According to r2SCAN, a bromine-for-oxygen substitution (BrO) in alpha-niobium(IV) oxide in I4$_1$/a (site 16f (3 × Nb, mean bond length 2.04 Å)) has a Bader charge of the Br atom in charge state +1 of -0.51 e. According to r2SCAN, a bromine-for-carbon substitution (BrC) in 3C-carborundum in F-43m has a Bader charge of the Br atom in charge state +3 of -0.90 e, a Bader charge of the Br atom in charge state +2 of -0.86 e and a Bader charge of the Br atom in charge state +1 of -0.84 e.